Calculated properties

Task: estimate the r2SCANh result for NaAc3SnS7 (space group P63, hexagonal).
Answer: magnetic moment per atom 0.00 Bohr magnetons per atom

Task: estimate the DFT (r2SCAN) result for CaPt2Cu3 (space group P6/mmm, hexagonal).
Answer: magnetic moment per atom 0.00 Bohr magnetons per atom